Simulation summary

| Crystal | Case | Functional | Remark | ε(+1/0) − E$_{VBM}$ (orthorhombic HfO$_{2}$) [eV] | ε(0/-1) − E$_{VBM}$ (orthorhombic HfO$_{2}$) [eV] | ε(-1/-2) − E$_{VBM}$ (orthorhombic HfO$_{2}$) [eV] |
|---|---|---|---|---|---|---|
| O vacancy near the o-HfO$_{2}$(100)/a-SiO$_{2}$ interface | o-HfO$_{2}$, d = 1.8 Å from interface 1, 3 Hf neighbours | HISS | one site in one model; a metastable level in HSE06; the same calculation in HSE06 missed its lab check | 4.64 | 6.03 | 5.52 |